First-principles data

Zn₃S₂Se (space group Pm) by DFT-r2SCAN → cell length a 6.714 Å, b-axis lattice constant 3.876 Å, lattice parameter c 9.490 Å
Nb₃MoAl₂C₂ (space group P3m1), tantalum dopant on a niobium site (Ta_Nb) (site 1 of 3), 1/12 substitution by DFT-r2SCAN → cell length a 3.089 Å, lattice parameter c 13.76 Å, mean distance between the dopant and its 3 nearest neighbours 2.160 Å, relative change in mean atomic volume -0.125 %
In₄Al₃P₃As₄ (space group Cm), mercury dopant on an aluminum site (Hg_Al) (site 2 of 3), 1/9 substitution by DFT-r2SCAN → cell length a 7.166 Å, b-axis lattice constant 4.136 Å, lattice parameter c 23.77 Å, mean distance between the dopant and its 4 nearest neighbours 2.604 Å, relative change in mean atomic volume 0.759 %
LaHf₂Pd₉ (space group P4/mmm), vanadium dopant on a hafnium site, 1/4 substitution by DFT-r2SCAN → cell length a 4.042 Å, lattice parameter c 12.11 Å, mean distance between the dopant and its 12 nearest neighbours 2.799 Å, relative change in mean atomic volume -0.975 %
ferroelectric lithium tantalate, scandium dopant on a tantalum site (Sc_Ta), 1/14 substitution by DFT-HSE06 → cell length a 5.138 Å, lattice parameter c 13.91 Å, mean distance between the dopant and its 6 nearest neighbours 2.070 Å, relative change in mean atomic volume 0.855 %
Ti4C3Ge (space group P63/mmc), In substituting for Ge, 16.7% In by DFT-r2SCAN → cell length a 3.092 Å, lattice parameter c 22.96 Å, mean distance between the dopant and its 12 nearest neighbours 2.972 Å, relative change in mean atomic volume 1.203 %
LaY₅N₆ (space group C2/m) by DFT-r2SCAN → cell length a 6.088 Å, b-axis lattice constant 10.54 Å, lattice parameter c 6.080 Å, mass density 6.024 g/cm3, mean NN distance 2.429 Å, β (conventional cell) 109.5 °
NbFeIr₂ (space group P4/mmm), titanium dopant on a niobium site (Ti_Nb), 1/8 substitution by DFT-PBEsol → cell length a 3.831 Å, lattice parameter c 3.756 Å, mean distance between the dopant and its 12 nearest neighbours 2.681 Å, relative change in mean atomic volume -0.340 %
TaMoC₂ (space group P3̄m1) by DFT-r2SCAN → cell length a 3.016 Å, lattice parameter c 5.630 Å
CaYS₂ (space group R3̄m), magnesium dopant on a calcium site (Mg_Ca), 1/7 substitution by DFT-r2SCAN → cell length a 3.911 Å, lattice parameter c 19.52 Å, mean distance between the dopant and its 6 nearest neighbours 2.689 Å, relative change in mean atomic volume -1.502 %
NbRu₃Co₂Al₄ (space group P4mm) by DFT-PBEsol → cell length a 2.996 Å, lattice parameter c 14.54 Å, mass density 7.909 g/cm3, mean NN distance 2.550 Å, shortest interatomic distance 2.529 Å
RbKBrI (space group P4/mmm) by DFT-r2SCAN → cell length a 4.948 Å, lattice parameter c 7.115 Å, mass density 3.159 g/cm3, mean NN distance 3.499 Å, shortest interatomic distance 3.499 Å
Nb₂Te (space group P4/nmm), sulfur dopant on a tellurium site (S_Te), 1/8 substitution by r2SCAN+D3(BJ) → cell length a 3.450 Å, lattice parameter c 10.62 Å, mean distance between the dopant and its 5 nearest neighbours 2.553 Å, relative change in mean atomic volume -1.215 %
SnSi7C8 (space group R3m), P substituting for Si (site 3 of 7), 4.76% P by DFT-r2SCAN → cell length a 3.136 Å, lattice parameter c 61.88 Å, mean distance between the dopant and its 4 nearest neighbours 1.836 Å, relative change in mean atomic volume -0.248 %
cubic Hf3N4 (space group I-43d), Co substituting for Hf, 1 in 12 by DFT-PBEsol → cell length a 6.641 Å, relative change in mean atomic volume -0.469 %
CuGaW₂O₈ (space group C2/c) by DFT-r2SCAN → cell length a 9.210 Å, b-axis lattice constant 11.37 Å, lattice parameter c 4.914 Å
BaMoF6 (space group R-3), Cr substituting for Mo, 1 in 4 by DFT-r2SCAN → cell length a 6.212 Å, lattice parameter c 15.50 Å, mean distance between the dopant and its 6 nearest neighbours 1.897 Å, relative change in mean atomic volume -8.141 %
ThSi2-type yttrium disilicide, bismuth dopant on a silicon site (Bi_Si), 1/20 substitution by DFT-r2SCAN → cell length a 3.961 Å, lattice parameter c 15.29 Å, mean distance between the dopant and its 3 nearest neighbours 2.728 Å, relative change in mean atomic volume 4.371 %
Ti₈In₂C₃N₃ (space group P3̄m1), tungsten dopant on a titanium site (W_Ti) (next to 6 C), with 3.12% tungsten by DFT-r2SCAN → cell length a 3.073 Å, lattice parameter c 23.83 Å, mean distance between the dopant and its 6 nearest neighbours 2.178 Å, relative change in mean atomic volume -0.117 %
diiron boride (space group I4/mcm) by DFT-PBEsol → cell length a 4.984 Å, lattice parameter c 4.157 Å [lab value: a = 5.1 Å (tetragonal)]
Y₂Ir₃GaSi₄ (space group C222) by DFT-r2SCAN → cell length a 5.765 Å, b-axis lattice constant 5.782 Å, lattice parameter c 10.10 Å
SrNiSi2 (space group R3m) by DFT-r2SCAN → cell length a 3.913 Å, lattice parameter c 17.45 Å
YLu₂ScO₆ (space group R3), phosphorus dopant on an oxygen site (P_O) (site 1 of 2), 1/24 substitution by DFT-HSE06 → cell length a 5.642 Å, lattice parameter c 14.93 Å, mean distance between the dopant and its 4 nearest neighbours 2.567 Å, relative change in mean atomic volume 2.935 %
Ga₃Al₃P₂As₄ (space group Pmm2), silicon dopant on a gallium site (Si_Ga) (next to 3 As and 1 P), 1/6 substitution by DFT-r2SCAN → cell length a 3.967 Å, b-axis lattice constant 11.92 Å, lattice parameter c 5.541 Å, mean distance between the dopant and its 4 nearest neighbours 2.368 Å, relative change in mean atomic volume -0.609 %